{"formula": "α-cristobalite SiO2(101) with 4.9 OCH3 per nm²", "case": "etch step (*O)3Si(OCH3) + HCl(g) → (*O)3SiCl + CH3OH(g) (HCl replacing OCH3), 1.63 nm² cell", "xc": "HSE06-D3(BJ)//r2SCAN+rVV10 with a CCSD(T) cluster correction", "remark": "r2SCAN+rVV10 missed its lab check on barriers", "intrinsic activation barrier (referenced to the adsorbed reactants) [eV]": 1.42, "barrier height relative to the separated reactants [eV]": 1.14, "reverse activation barrier with respect to the adsorbed final state [eV]": 1.13, "effective activation energy Ea,eff (largest rise from any state to any subsequent state, desorption included) [eV]": 1.42}